{"compound": "Cu2ZnSiTe2Se2", "space_group": "#5", "method": "r²SCAN+rVV10", "enthalpy of formation [eV/atom]": -0.32}
{"compound": "InBi", "space_group": "F-43m", "method": "r²SCAN+rVV10", "bulk elastic modulus [GPa]": 38}
{"compound": "CaSiTeO6", "space_group": "#149", "system": "ion: Mn2+", "method": "r²SCAN+U, scaled to measurement", "E_em(Mn²⁺) from r²SCAN+U [eV]": 2.372}
{"compound": "orthorhombic ZrRuP", "method": "r²SCAN+rVV10", "specific surface energy of the easiest face in its most favourable termination [J/m2]": 2.16}
{"compound": "LuPtGa5", "space_group": "#123", "method": "r²SCAN", "modulus of rigidity [GPa]": 40, "E [GPa]": 105}
{"compound": "FeCo4Al", "space_group": "#12", "method": "r²SCAN", "mean atomic volume [Å³/atom]": 11.4}
{"compound": "SrRhO3", "space_group": "Pnma", "method": "r²SCAN", "mean atomic volume [Å³/atom]": 12.1}
{"compound": "Zr2BeAs", "space_group": "#11", "system": "(20-1) surface", "method": "r²SCAN", "work function Φ [eV]": 3.41}